{"compound": "diamond cubic Si", "space_group": "Fd-3m", "system": "C on Si's site next to Sb on Si's site, charge 0, spin 1/2, about C3v symmetry, nucleus: Si with 4 Si at 2.35 to 2.37 Å, 5.63 Å from the atom with the most spin, mean of 3 alike", "method": "HSE06", "net spin within the atom's Voronoi cell [electrons]": 0.010, "Ns↑ − Ns↓ in the atom's PAW sphere [electrons]": 0.002, "net p-electron spin within the atom's projector augmented-wave sphere [electrons]": 0.003}